First-principles data

| crystal | symmetry | functional | remark | mixing enthalpy with respect to P6/mmm SrCu2Al3 and P6/mmm CaCu2Al3 [meV/atom] |
|---|---|---|---|---|
| hexagonal Al6CaCu4Sr | P6/mmm, no. 191 | vdW-DF3-opt1 | doubtful: it includes the strain energy of another functional's geometry | 2.372 |